Simulation summary

## MgWMoN4H2 (P3m1), (0001) surface
r2SCAN+rVV10 results
E_vac − E_VBM (semilocal DFT): 1.89 eV
semilocal EA: 0.88 eV

## GaOCl (Pca21), (010) slab, against: GaAs
r2SCAN+rVV10 results
E_vac − E_VBM (semilocal DFT): 8.34 eV
semilocal EA: 5.13 eV

## Li2TeO4 (Pbcn), (110) slab
r2SCAN+rVV10 results
E_vac − E_VBM (semilocal DFT): 7.38 eV
semilocal EA: 4.31 eV

## Cs4LiAg3Te2S2 (P2), (001) surface
r2SCAN+rVV10 results
E_vac − E_VBM (semilocal DFT): 1.69 eV
semilocal EA: 0.12 eV

## Ra3BaSrO(O2)4 (P4/nmm), (001) slab, atoms: as cut
DFT-r2SCAN results
E_vac − E_VBM (semilocal DFT): 4.31 eV
semilocal EA: 1.38 eV

## ilmenite-type LiAsO3, (0001) slab, atoms: as cut, against: InP
r2SCAN+rVV10 results
E_vac − E_VBM (semilocal DFT): 5.40 eV
semilocal EA: 0.80 eV

## Hg(OH)F (P212121), (010) slab
r2SCAN+rVV10 results
E_vac − E_VBM (semilocal DFT): 6.93 eV
semilocal EA: 5.36 eV

## Y2Sc2C3 (I213), (100) slab
r2SCAN+rVV10 results
E_vac − E_VBM (semilocal DFT): 2.90 eV
semilocal EA: 2.10 eV